At the DFT-r2SCAN level, Na5LaW4O16 (I4_1/a, no. 88) shows a basal-plane hole effective mass of 15 m_e and a hole effective mass along [001] of 10 m_e. At the r²SCAN+U level, Mn3Ti5O16 (Cm, no. 8) shows a hole effective mass along the b axis of 5.9 m_e and a hole effective mass at 18° from [101] of 30 m_e. At the r²SCAN+U+rVV10 level, Li2SrMnBr6 (R3, no. 146) shows a basal-plane hole effective mass of 5.5 m_e and a hole effective mass along [001] of 7.0 m_e. According to DFT-r2SCAN, SrTb2S4 (Pnma) has a hole effective mass along the a axis of 0.52 m_e, a hole effective mass along [001] of 1.4 m_e and a hole effective mass along the b axis of 2.5 m_e.